At the r2SCAN level, Zn on Ga's site next to a vacancy of O in InGaZnO4 (space group P2/m) (Ga and Zn ordered in rows, charge +1, on the O site with 2 Ga at 1.88 to 2.15 Å and 2 Zn at 1.97 Å, atom: Zn with 4 O at 1.94 to 2.08 Å, part of the defect) shows a ground-state partial charge on zinc from Bader analysis of 1.28 e and a defect-induced change in the Bader charge on zinc of -0.05 e.